Calculated properties

crystal, space group, case, functional, remark, result
monoclinic ZrO2, -, "C dopant on an O site paired with a Ga dopant on a Zr site, lowest-energy configuration for each charge state", r2SCAN, not checked against measurements, "lowest principal elastic dipole moment at charge +1 and EF = Ev (positive sign: defect expands the lattice) -6.4 eV; intermediate principal value of the elastic dipole tensor (positive = expansive) for charge state +1, Fermi level at the VBM -1.1 eV; maximum eigenvalue of the elastic dipole tensor Pij for q = +1 and EF = E_VBM (positive = expansive) 10.1 eV"
monoclinic HfO2, P21/c, "Ca on Hf's site next to Ti on Hf's site, charge -1, spin 1/2, about C1 symmetry, nucleus: Hf with 7 O at 2.04 to 2.21 Å, 2.17 Å from the atom with the most spin", PBEsol on HSE06 geometries, this charge is never the stable one; the isotropic part lacks core polarization, ¹⁷⁷Hf Fermi contact hyperfine interaction -9.25 MHz; ¹⁷⁷Hf dipolar HFC A_dip (A∥ = A_iso + 2A_dip) -0.39 MHz
α-quartz SiO2(0001) with 9.7 geminal silanols per nm², -, "one impact of a neutral 25 eV Ar atom, incidence along the surface normal, lateral distance 1.53 Å to an O at the top and 1.77 Å to a H 0.1 Å below the top, slab temperature 0 K, at peak projectile force", r²SCAN molecular dynamics, "the total energy wasn't well conserved; one trajectory, not a mean", kinetic energy (KE) of the impinging particle 9.66 eV
F-43m SiGe host with oxygen incorporated at 3.12% of the germanium lattice positions (7.3×10²⁰ cm⁻³), -, "ordered alloy, periodic array of neutral dopants, at the undoped r2SCAN lattice, site symmetry mm2, no spin-orbit coupling", HSE06 on r²SCAN geometries, not checked against measurements, "energy shift of the top of the valence band on doping, with the cores of the host atoms lined up -0.102 eV; valence-band-edge spectral weight after doping 80 %; oxygen character of the valence band edge 0.9 %; EC(doped) − EC(undoped) with the host cores aligned -0.013 eV; fraction of spectral weight preserved at the conduction band edge 82 %; O character of the CBM 2.2 %"